Calculated properties

When an O atom (bonded to 2 In and 1 Ga; to 3 In and 1 Ga without the defect; 2.84 Å from the defect) at an O vacancy holding one H (charge +1; as H on metal; the missing O was bonded to 2 In and 2 Zn; nearest metals Zn at 1.7 Å, Zn at 2.0 Å, In at 2.1 Å, In at 3.0 Å and In at 3.5 Å) in melt-quenched amorphous InGaZnO₄ (quench rate 270 K/ps) is calculated with DFT-r2SCAN (remark: such values missed their lab check; a learned potential made the glass), the quadrupole coupling C_Q of ¹⁷O is 4.48 MHz and the field-gradient asymmetry η is 0.12.